crystal & space group & system & theory & result \\
\hline
MgCd2Zn5Se8 & P3m1 & - & PET-OMat-S+D3(BJ) (machine-learned potential) & G$_{H}$ 20.42 GPa; VRH-averaged elastic modulus E 54.68 GPa; single-crystal elastic constant C11 83.43 GPa; single-crystal elastic constant C12 44.27 GPa; single-crystal elastic constant C13 37.23 GPa; single-crystal elastic constant C33 104.8 GPa \\
monoclinic Ti$_{2}$Mo$_{2}$C$_{3}$ (titanium molybdenum carbide) & C2/m & +2.25% biaxial strain in the (001) plane, other dimensions held & r²SCAN & DOS within ~0.2 eV of E$_{F}$ 0.402 states/eV per atom; energy difference ΔE with respect to the unstrained lattice 18.91 meV atom⁻¹; average in-plane stress (σ$_{xx}$ + σ$_{yy}$)/2 (tensile > 0) 11.12 GPa \\